compound & symmetry & system & method & average volume per atom [Å³ per atom] \\
\hline
CaMg3As2N6 & P1 & - & GGA-PBEsol & 12.7 \\
Ba2SrCaS4 (barium strontium calcium sulfide) & P2/m, No. 10 & [100] axis strained uniaxially by +0.75% & r²SCAN & 29.2 \\